DFT results

V_Al near the Al₀.₂₅Ga₀.₇₅N/GaN(0001) interface, with the Al₀.₂₅Ga₀.₇₅N pseudomorphic, 1.6 Å deep on the Al₀.₂₅Ga₀.₇₅N side of interface 1 with Ga-polar (0001) GaN, 4 N neighbours by HSE06 (remark: one site in one model; a metastable level; the defect moves or rebonds away from this site; a broken-symmetry spin state; this method missed its lab check; includes rebonding) → vertical CTL from q = +2 to q = +1 with respect to the GaN VBM 2.02 eV, E_relax after vertical transition (+2 → +1) 1.04 eV, mass-weighted atomic displacement on charge capture or emission, ΔQ (+2/+1) 12.1 amu^½ Å
near-interface Ga vacancy, SiO₂ on (11̄00) GaN, interface 2, 3.4 Å into GaN, 4×N coordination by HSE06 (remark: one site in one model; this method missed its lab check) → vertical CTL from q = -1 to q = -2 with respect to the GaN VBM 2.59 eV, E_relax after vertical transition (-1 → -2) 0.69 eV, vertical CTL from q = -2 to q = -1 with respect to the GaN VBM 1.47 eV, E_relax after vertical transition (-2 → -1) 0.44 eV, mass-weighted atomic displacement on charge capture or emission, ΔQ (-1/-2) 3.3 amu^½ Å